CoTi2O5 (Cmcm)
functional: r²SCAN+U
rigidity modulus: 70 GPa
modulus of elasticity: 188 GPa

Sc2GaAs (Cmcm), (010) surface
functional: r²SCAN+rVV10
vacuum work function: 4.12 eV